Simulation summary

Task: estimate the DFT-PBE result for a sheet of HfZrNbSe6 (-0.75% biaxial strain in its plane).
Answer: average nearest-neighbor distance 2.642 Å, z_max − z_min of the atomic positions 3.258 Å, shortest Zr–neighbor distance in the first coordination shell 2.691 Å and longest Zr bond length in the first coordination shell 2.691 Å

Task: estimate the PET-OMat-S (machine-learned potential) result for ordered Ge0.2Si0.8C (space group I-4m2, #119).
Answer: single-crystal elastic constant C44 217.5 GPa

Task: estimate the SevenNet-0 (machine-learned potential) result for LaYAl2O6 (space group Imm2).
Answer: average volume per atom 10.8 Å³/atom

Task: estimate the DFT-PBE result for θ-Al2O3 ((001) in-plane biaxial strain of +4.5%).
Answer: longest O bond length in the first coordination shell 2.085 Å and lattice strain Δd/d0 of the (001) planes -1.821 %